Computed values

DFT-r2SCAN predicts that Ag3 Zr2 [P4/nmm] (ε_biax = +1% in the (100) plane) has a density of electronic states g(E) within roughly 0.2 eV on either side of the Fermi level of 0.583 states/eV per atom, a strain energy of 0.809 meV atom⁻¹ and a mean biaxial stress (tension positive) of 0.780 GPa.
TM predicts that Au1 Cs2 F6 Pb1 [Fm3̄m] has a cell volume per atom of 19.8 Å3/atom.
DFT-HSE06 predicts that Ta2Ru2NiCo3 [C2/m] has a B0 of 277 GPa.
rMS-RPBEl predicts that Cs2MnF2Cl4 [I4/mmm] has a highest spin moment of any atom of 2.903 μ_B.
TPSSh gives Cd1 Hg2 S2 Se1 Te1 Zn1 [Pm] a calculated energy gap of 0.42 eV.
DFT-HSE06 predicts that Bi1 F4 In1 [C2/c] has a calculated smallest valence-to-conduction band gap at the same k-point of 3.398 eV.
DFT-r2SCAN gives C1 N3 Ti4 [Pmmm] (using the Hf₄CN₃ cell parameters) a density of electronic states g(E) within roughly 0.2 eV on either side of the Fermi level of 0.510 states/eV per atom.
BEEF-vdW gives H2 Pd1 Sr1 [R3̄m] a θD^el of 207.0 K.
DFT-PBEsol gives Cd1 Mn1 S2 [Pmm2] (remark: not the ground state) a θD^el of 232.7 K.
DFT-r2SCAN predicts that N2 Ti1 V1 [C2/m] (remark: doubtful: a missing or small moment may come from starting with too little spin, or none) has a density of electronic states g(E) within roughly 0.4 eV on either side of the Fermi level of 0.565 states/eV per atom and a highest zone-center phonon frequency of the computed cell of 611.9 1/cm.
DFT-r2SCAN gives Cu2 Ru1 W1 [I4̄m2] a calculated density of 13.09 g/cm^3, a mean nearest-neighbor separation of 2.642 Å, an a of 3.736 Å, a c lattice constant of 7.487 Å and a Cu-site bond length averaged over the 12 nearest neighbours of 2.644 Å.
HSE06+BSE predicts that Ge1 N4 Si1 Sr2 [I4̄] (using the Ca₂GeSiN₄ cell parameters) has an Eb (lowest direct exciton) of 0.536 eV, a spectral position of the lowest-energy bright exciton of 4.791 eV and an index of refraction at 589 nm (excitons included) of 2.310.